Computed values

Si(OH)3-OGe(OH)3 + H2F3⁻ reaction (aqueous, Si-O cleavage, SiGe oxide cluster model), explicit solvation by 3 further H2O, 1 mol dm⁻³ etchant, by an associative mechanism by ωB97M-V/C-PCM//B3LYP-D4 (remark: this method missed its lab check) => ΔG‡(25 °C, largest rise from reactants or any earlier minimum) 43.4 kJ/mol, common logarithm of the transition-state theory (TST) rate per bond per second in 1 molar etchant at 25 °C 5.2
rhombohedral perovskite LaAlO3, yttrium-for-lanthanum substitution, at the chemical-potential limit giving the lowest formation energy, Δμ(Y) = -8.04 eV, Δμ(La) = -7.9 eV (elemental references) by r2SCAN with HSE06 band edges (remark: not checked against measurements) => ΔE_f(q = 0) with the Fermi energy at the VBM 0.44 eV, formation energy with the Fermi level at midgap 0.44 eV
In3AlAs4 (P-43m), Pt on In's site, an ordered alloy by DD-RSH-CAM (remark: unreliable, as a larger cell changes the relaxation energy greatly) => E_rel (h⁺ capture at q = -1) 0.23 eV, ⟨ħω⟩ (h⁺ capture, initial q = -1) 19 meV
clean (101)-oriented anatase-type TiO2 surface, surface O atom (bonded to 3 Ti, and to Ti of the adsorbate; 0.5 Å below the adsorbate-free surface's top heavy atom) beside the adsorbed product of the step Ti(OiPr)4 → Ti(OiPr)3* + OiPr*, at a coverage of 0.86/nm² by PBEsol ΔSCF on r2SCAN+rVV10 geometries (remark: its lab check passed, but had no case like this; the product may have lower forms) => E_B(O 1s) (adsorbate-free surface E_vac = 0, calibrated to one experimental line) 536.06 eV, oxygen 1s core-electron binding energy shift (ΔCEBE) from the same level in the substrate 0.39 eV
antipolar orthorhombic (Pbca) HfO2 with Sr on 3.12% of the cation sites, compensating vacancies on 1.56% of the O sites and uncompensated vacancies on 3.12% of the O sites, stress-free, one quasi-random Hf31SrO61 cell by r2SCAN+rVV10 (remark: not checked against measurements) => smallest pseudocubic lattice constant 5.000 Å, pseudocubic lattice parameter b_pc, with a_pc ≤ b_pc ≤ c_pc 5.057 Å, longest pseudocubic lattice constant 5.234 Å
adsorbate-free Rh (111) facet, Cl atom (bonded to W; one of 2 alike) of intact adsorbed WCl6, at a coverage of 1.01/nm² by r2SCAN+rVV10 (remark: at best metastable, as a reacted form is lower) => d_Cl-W 2.34 Å, vertical distance above the highest heavy atom of the adsorbate-free surface 4.6 Å
hydrolysis of the Ge-H bond of GeH2(SiH3)-H (a cluster model of SiGe) by water assisted by NH3 in aqueous solution, 3 additional explicit water molecules, 1 M etchant, direct pathway without adduct formation by ωB97M-V/C-PCM//B3LYP-D4 (remark: this method missed its lab check; ωB97M-V's barriers for Ge and SiGe are far above those from measured etch rates) => ΔG‡(25 °C, largest rise from reactants or any earlier minimum) 156.2 kJ/mol, common logarithm of the transition-state theory (TST) rate per bond per second in 1 molar etchant at 25 °C -14.6
Ag/V(110) (single adatom) by transition-state theory on RPBE with PBEsol's prefactor (remark: the same calculation in r2SCAN+rVV10 missed its lab check on barriers; the slab's magnetism may be an artefact; only a scale, as the barrier is under 3 kT) => adatom hop rate per path along the easy diffusion direction at 400 °C 7.6e+10 s⁻¹
diffusion of the Al vacancy along the coincidence interface of NiAl(110) with N-terminated wurtzite AlN(000-1), 8:11 heterointerface supercell, azimuthal angle 12.4°, misfit strain of 3.7% and -2.7% accommodated in AlN by r²SCAN (remark: this method missed its lab check; an idealized interface) => E_m along [001] 2.73 eV, E_m along [1-10] 2.79 eV, migration barrier along the easiest direction, referenced to bulk 0.74 eV, migration barrier in the easiest direction minus the bulk's, plus the segregation energy -0.91 eV
hydroxyl-covered MgO(111) with a starting bridging OH coverage of 13.1 nm⁻², after ligand exchange of 13.1 OH per nm² for Br, 0.92 nm² slab cell by r2SCAN+rVV10 (remark: a rebuilt layer, which a real surface needn't reach) => surface-modification-induced change in vacuum level relative to the electrostatic potential at the slab center 3.87 eV
Al(CH3)2 on the Al/Sc-terminated (111) surface of Al3Sc at an initial Br coverage of 8.6 atoms nm⁻², slab cell with a surface area of 1.16 nm² by rev-vdW-DF2 (remark: the layer rearranges into a higher form than its reference, and a lower one may exist; an adsorbed state may be short-lived) => net charge of the adsorbed species by Bader analysis 0.81 e, adsorbate-induced work function change 0.01 eV, highest unscaled harmonic adsorbate frequency ω_max 3010 cm^-1
InGaZnO4 quenched into the amorphous state at 270 K ps⁻¹, In atom (bonded to 7 O; 3.67 Å from the defect) at an O vacancy with one H 3.0 Å away (charge -1; as H on metal; the missing O was bonded to 1 In, 1 Ga and 1 Zn; the metals nearest to the vacant site are Zn at 1.6 Å, In at 2.0 Å, Ga at 2.5 Å, Zn at 3.1 Å and Zn at 3.5 Å) by r²SCAN (remark: not checked against measurements; a learned potential made the glass; it may ionize in a larger cell; metals trap two of the electrons, and in HSE06 such forms are almost never as stable as charge +1; includes a lasting rearrangement of the glass; without the cell's charged background, about 0.2 eV higher per unit of positive charge; with the core hole its sign may differ) => initial-state In 1s core-level binding energy shift relative to the In average in the defect-free film 0.02 eV, defect-induced initial-state shift in the In 1s binding energy of the same atom 0.17 eV